DFT results

At the DFT-r2SCAN level, W3Pb in Pmmn shows an enthalpy of formation of 0.05 eV/atom.